First-principles data

- Sc₃Co₂In₄ in P-6, hexagonal, neutral point defect Co_{Sc}, calculated in a cell of 27 atoms: r2SCAN maximum atomic displacement in the host lattice 0.134 Å
- MAX-phase Ta₂GaC, point defect Sc_{Ta}, 1/16 substitution: HSE06 ΔE_sub -0.7 eV
- CsAcS₂ in R3m, rhombohedral, neutral point defect V_{S} (site 2 of 2), calculated in a cell of 28 atoms: r2SCAN+rVV10 total spin moment ms of the cell 0.000 Bohr magnetons, maximum spin magnetic moment on a single atom 0.025 Bohr magnetons
- Cr2Pd4AgAu in I4/mmm: optB88-vdW (remark: doubtful: it includes the strain energy of another functional's geometry) enthalpy of formation 0.0 eV/atom
- BaAlGe in P-6m2, hexagonal, neutral point defect V_{Ba}, relative to the pure elements, supercell of 24 atoms: AM05 (remark: doubtful: it includes the strain energy of another functional's geometry) formation energy E_f 2.8 eV
- ordered Zr₀.₅Ti₀.₅GeTe in P4mm, tetragonal: PBEsol+DMFT maximum PM-phase persistent d-shell moment 0.108 Bohr magnetons, highest instantaneous on-site magnetic moment of the d electrons 1.617 Bohr magnetons, m*/m_band 1.084
- Ca2Ir4ZnP3 in P-4m2, neutral P vacancy (5-fold site), 30-atom cell, from the pure elements: r2SCAN formation energy E_f 3.1 eV
- SnGeSiO₆ in P312, trigonal, neutral point defect Liᵢ, relative to the pure elements, supercell of 27 atoms: r2SCAN formation energy E_f 0.0 eV